Within r²SCAN, orthorhombic WMo3Cr4 (Pmmm) is found to have a plasma energy of 6.17 eV, a √⟨v_F²⟩ of 6.61 ×10⁵ m/s, a figure of merit ρ0λ of 9.04 ×10⁻¹⁶ Ω m², a lowest plasma frequency ωp of 6.07 eV, a ħω_p (max) of 6.27 eV and a ρλ along the most favorable axis of 8.74 ×10⁻¹⁶ Ω m².
orthorhombic TlYbInTe3 (Cmcm) was studied in r2SCAN+rVV10, where its plasma energy equals 0.93 eV, its √⟨v_F²⟩ equals 1.53 ×10⁵ m/s, its figure of merit ρ0λ equals 152 ×10⁻¹⁶ Ω m², its lowest plasma frequency ωp equals 0.67 eV, its ħω_p (max) equals 1.28 eV and its ρλ along the most favorable axis equals 81.1 ×10⁻¹⁶ Ω m².
YZnTe2 (Amm2) was studied in r2SCAN+rVV10, where its plasma energy equals 4.15 eV, its √⟨v_F²⟩ equals 9.48 ×10⁵ m/s, its figure of merit ρ0λ equals 27.2 ×10⁻¹⁶ Ω m², its lowest plasma frequency ωp equals 1.06 eV, its ħω_p (max) equals 5.24 eV and its ρλ along the most favorable axis equals 17.2 ×10⁻¹⁶ Ω m².
Within r2SCAN+rVV10, tetragonal CaGaBi2 (P4/nmm) is found to have a plasma energy of 5.47 eV, a √⟨v_F²⟩ of 10.3 ×10⁵ m/s, a figure of merit ρ0λ of 18.3 ×10⁻¹⁶ Ω m², a lowest plasma frequency ωp of 1.85 eV, a ħω_p (max) of 6.58 eV and a ρλ along the most favorable axis of 12.9 ×10⁻¹⁶ Ω m².